{"compound": "Y2MoO6(001) slab", "space_group": "P42/mnm", "system": "Y termination above 2 O", "method": "r²SCAN", "mean tensile surface stress (τ_11 + τ_22)/2 [N/m]": 2.6}
{"compound": "TbZnSn(10-10) slab", "space_group": "P63/mmc", "system": "a half-occupied layer of Tb termination above ZnSn", "method": "r²SCAN", "mean tensile surface stress (τ_11 + τ_22)/2 [N/m]": 1.2}
{"compound": "Ba2SiTe4(10-1) slab", "space_group": "P21/m", "system": "Ba termination above Te", "method": "r2SCAN+rVV10", "mean tensile surface stress (τ_11 + τ_22)/2 [N/m]": 0.1}
{"compound": "lead hexafluorozirconate(111) slab", "space_group": "Cmme", "system": "a half-occupied layer of F termination above F, a half-occupied layer of F and Pb", "method": "r²SCAN", "mean tensile surface stress (τ_11 + τ_22)/2 [N/m]": 0.5}